## orthorhombic ordered LaZnAs₀.₇₅P₀.₂₅ in No. 44
PET-OMat-S (machine-learned potential) results
enthalpy of formation: -0.8 eV atom⁻¹

## tetragonal ZrSc₇As₄ in No. 121
DFT-PBEsol results
enthalpy of formation: -1.0 eV atom⁻¹

## orthorhombic CuAgGa₄As₂S₄ in No. 21
DFT-HSE06 results
enthalpy of formation: -0.6 eV atom⁻¹

## orthorhombic ordered MgPb₂S₂.₅Se₀.₅ in No. 25
vdW-DF results
enthalpy of formation: -1.0 eV atom⁻¹